Calculated properties

Task: estimate the DFT-PBEsol result for the Cl_Cu substitutional defect at the (101) symmetric [010]-tilt grain boundary in θ-CuAl2 (one solute atom per 0.92 nm²) (remark: not checked against measurements; a lower structure of the clean boundary exists; may depend strongly on the coverage; the solute relaxes over 1 Å off that site).
Answer: segregation energy from its most stable form, off the lattice sites beside an empty Cu site, in bulk CuAl2 (negative if bound) (most stable site) -1.01 eV

Task: estimate the DFT-r2SCAN result for S on the Cu site at the CSL interface between Al-terminated θ-CuAl2(001) and O-terminated α-quartz SiO2(0001) (substituting for Cu 1.6 Å from the interface plane, one solute atom per 1.08 nm², matched at 3:5 surface cells, rotated by 15°, SiO2 strained by 3.5% and -0.4%) (remark: not checked against measurements; an idealized interface, with no sites tried inside the SiO2; the partner has distorted; the solute relaxes over 1 Å off that site).
Answer: segregation energy from its most stable form, off the lattice sites beside an empty Cu site, in bulk CuAl2 (negative if bound) -1.29 eV